Simulation summary

We ran r²SCAN on Pd12AgBi3 (P4/mmm) and found that its mean net atomic charge of Pd from Bader analysis is -0.19 e, its mean net atomic charge of Ag from Bader analysis is 0.11 e and its mean net atomic charge of Bi from Bader analysis is 0.71 e. We ran r2SCAN+rVV10 on Bi4GeTe7 (P-3m1) and found that its mean net atomic charge of Bi from Bader analysis is 0.76 e, its mean net atomic charge of Ge from Bader analysis is 0.48 e and its mean net atomic charge of Te from Bader analysis is -0.50 e. We ran r²SCAN on ScHf2Al2 (P4/mbm) and found that its mean net atomic charge of Sc from Bader analysis is 1.35 e, its mean net atomic charge of Hf from Bader analysis is 0.58 e and its mean net atomic charge of Al from Bader analysis is -1.26 e. When MnInTeO6 (Pc) is calculated with r2SCAN+U, the mean net atomic charge of Mn from Bader analysis is 1.91 e, the mean net atomic charge of In from Bader analysis is 2.05 e, the mean net atomic charge of Te from Bader analysis is 3.44 e and the mean net atomic charge of O from Bader analysis is -1.23 e. We ran r2SCAN+rVV10 on C14H20FNOS (P21) and found that its mean net atomic charge of C from Bader analysis is 0.06 e, its mean net atomic charge of H from Bader analysis is 0.04 e, its mean net atomic charge of O from Bader analysis is -1.34 e, its mean net atomic charge of N from Bader analysis is -1.23 e, its mean net atomic charge of S from Bader analysis is 1.69 e and its mean net atomic charge of F from Bader analysis is -0.70 e. We ran r2SCAN+rVV10 on Cs2MgTiTe4 (Fddd) and found that its mean net atomic charge of Cs from Bader analysis is 0.80 e, its mean net atomic charge of Mg from Bader analysis is 1.59 e, its mean net atomic charge of Ti from Bader analysis is 1.49 e and its mean net atomic charge of Te from Bader analysis is -1.17 e. We ran r²SCAN on NaEr(SO4)2 (P21/m) and found that its mean net atomic charge of Na from Bader analysis is 0.91 e, its mean net atomic charge of Er from Bader analysis is 2.34 e, its mean net atomic charge of S from Bader analysis is 4.10 e and its mean net atomic charge of O from Bader analysis is -1.43 e. When MgTiAu2 (Fm-3m) is calculated with r²SCAN, the mean net atomic charge of Mg from Bader analysis is 1.62 e, the mean net atomic charge of Ti from Bader analysis is 1.52 e and the mean net atomic charge of Au from Bader analysis is -1.57 e. We ran r²SCAN on Sc3Zr3PdTe2 (P-62m) and found that its mean net atomic charge of Sc from Bader analysis is 1.36 e, its mean net atomic charge of Zr from Bader analysis is 0.66 e, its mean net atomic charge of Pd from Bader analysis is -2.39 e and its mean net atomic charge of Te from Bader analysis is -1.85 e. We ran r2SCAN+U on Li8Mn4O11 (P1) and found that its mean net atomic charge of Li from Bader analysis is 0.90 e, its mean net atomic charge of Mn from Bader analysis is 1.82 e and its mean net atomic charge of O from Bader analysis is -1.32 e. We ran r²SCAN on Na5GaO4 (Pbca) and found that its mean net atomic charge of Na from Bader analysis is 0.85 e, its mean net atomic charge of Ga from Bader analysis is 1.75 e and its mean net atomic charge of O from Bader analysis is -1.50 e. We ran r²SCAN on Y3Al (Pmmn) and found that its mean net atomic charge of Y from Bader analysis is 0.75 e and its mean net atomic charge of Al from Bader analysis is -2.26 e. We ran r²SCAN on Sc8C3O (R-3m) and found that its mean net atomic charge of Sc from Bader analysis is 1.39 e, its mean net atomic charge of C from Bader analysis is -2.37 e and its mean net atomic charge of O from Bader analysis is -1.56 e. When Ca2Rh5SnSi2 (P4/mbm) is calculated with r²SCAN, the mean net atomic charge of Ca from Bader analysis is 1.36 e, the mean net atomic charge of Rh from Bader analysis is -0.90 e, the mean net atomic charge of Sn from Bader analysis is 0.36 e and the mean net atomic charge of Si from Bader analysis is 0.72 e. We ran r²SCAN on PdPtZn6 (Fmmm) and found that its mean net atomic charge of Pd from Bader analysis is -0.50 e, its mean net atomic charge of Pt from Bader analysis is -0.97 e and its mean net atomic charge of Zn from Bader analysis is 0.25 e. We ran r²SCAN on NiAu2Sn2 (I41/amd) and found that its mean net atomic charge of Ni from Bader analysis is -0.17 e, its mean net atomic charge of Au from Bader analysis is -0.58 e and its mean net atomic charge of Sn from Bader analysis is 0.66 e. When Cu2Sn3 (P63/mmc) is calculated with r²SCAN, the mean net atomic charge of Cu from Bader analysis is -0.27 e and the mean net atomic charge of Sn from Bader analysis is 0.18 e. When δ-gallium monoselenide is calculated with r2SCAN+rVV10, the mean net atomic charge of Ga from Bader analysis is 0.73 e and the mean net atomic charge of Se from Bader analysis is -0.73 e. When La2Ir3Si5 (Ibam) is calculated with r²SCAN, the mean net atomic charge of La from Bader analysis is 1.56 e, the mean net atomic charge of Ir from Bader analysis is -1.68 e and the mean net atomic charge of Si from Bader analysis is 0.38 e. We ran r2SCAN+rVV10 on C19H16N2O4 (P1) and found that its mean net atomic charge of C from Bader analysis is 0.25 e, its mean net atomic charge of H from Bader analysis is 0.18 e, its mean net atomic charge of O from Bader analysis is -1.24 e and its mean net atomic charge of N from Bader analysis is -1.33 e. We ran r²SCAN on TiRhIr2 (P4/mmm) and found that its mean net atomic charge of Ti from Bader analysis is 1.62 e, its mean net atomic charge of Rh from Bader analysis is -0.32 e and its mean net atomic charge of Ir from Bader analysis is -0.65 e. When La2GeO4Se (Pbcm) is calculated with r²SCAN, the mean net atomic charge of La from Bader analysis is 2.14 e, the mean net atomic charge of Ge from Bader analysis is 2.39 e, the mean net atomic charge of O from Bader analysis is -1.35 e and the mean net atomic charge of Se from Bader analysis is -1.27 e. We ran r2SCAN+rVV10 on Ge5Te6 (R-3m) and found that its mean net atomic charge of Ge from Bader analysis is 0.39 e and its mean net atomic charge of Te from Bader analysis is -0.32 e. We ran r2SCAN+U on Fe7Si4O16 (P21/c) and found that its mean net atomic charge of Fe from Bader analysis is 1.64 e, its mean net atomic charge of Si from Bader analysis is 3.30 e and its mean net atomic charge of O from Bader analysis is -1.54 e. When Bi2ZnCrO6 (Cm) is calculated with r2SCAN+U, the mean net atomic charge of Bi from Bader analysis is 1.94 e, the mean net atomic charge of Zn from Bader analysis is 1.36 e, the mean net atomic charge of Cr from Bader analysis is 2.03 e and the mean net atomic charge of O from Bader analysis is -1.21 e. When ScZrNiPt (F-43m) is calculated with r²SCAN, the mean net atomic charge of Sc from Bader analysis is 1.60 e, the mean net atomic charge of Zr from Bader analysis is 1.60 e, the mean net atomic charge of Ni from Bader analysis is -1.06 e and the mean net atomic charge of Pt from Bader analysis is -2.15 e. We ran r²SCAN on Mg3SbN (Pm-3m) and found that its mean net atomic charge of Mg from Bader analysis is 1.66 e, its mean net atomic charge of Sb from Bader analysis is -2.47 e and its mean net atomic charge of N from Bader analysis is -2.52 e. We ran r²SCAN on CaNiGa5 (P4/mmm) and found that its mean net atomic charge of Ca from Bader analysis is 1.23 e, its mean net atomic charge of Ni from Bader analysis is -0.58 e and its mean net atomic charge of Ga from Bader analysis is -0.13 e. We ran r2SCAN+rVV10 on C11H9ClN4OS2 (P-1) and found that its mean net atomic charge of C from Bader analysis is 0.26 e, its mean net atomic charge of H from Bader analysis is 0.15 e, its mean net atomic charge of O from Bader analysis is -1.24 e, its mean net atomic charge of N from Bader analysis is -0.80 e, its mean net atomic charge of S from Bader analysis is 0.28 e and its mean net atomic charge of Cl from Bader analysis is -0.26 e. When SrCuAs (P63/mmc) is calculated with r²SCAN, the mean net atomic charge of Sr from Bader analysis is 1.42 e, the mean net atomic charge of Cu from Bader analysis is -0.12 e and the mean net atomic charge of As from Bader analysis is -1.30 e. When Rb2KTl3F6 (C2/m) is calculated with r²SCAN, the mean net atomic charge of Rb from Bader analysis is 0.88 e, the mean net atomic charge of K from Bader analysis is 0.88 e, the mean net atomic charge of Tl from Bader analysis is 0.82 e and the mean net atomic charge of F from Bader analysis is -0.85 e. When Mn3Co2RuAs3 (Amm2) is calculated with r²SCAN, the mean net atomic charge of Mn from Bader analysis is 0.89 e, the mean net atomic charge of Co from Bader analysis is -0.03 e, the mean net atomic charge of Ru from Bader analysis is -0.37 e and the mean net atomic charge of As from Bader analysis is -0.74 e.